DFT results

Ni21Pb2P6 (111) surface (Fm-3m), spin-unpolarized
functional: r²SCAN
vacuum work function: 4.56 eV